| Formula | Symmetry | Method | Formation energy [eV/atom] |
|---|---|---|---|
| RbCu2Si | P6_3/mmc | r2SCAN+rVV10 | -0.04 |
| Cu7Sn2S8 | Pm | r2SCAN | -0.36 |
| ScInS2 | P6_3/mmc | r2SCAN+rVV10 | -1.52 |
| BeRh2O4 | Fd-3m | r2SCAN | -1.36 |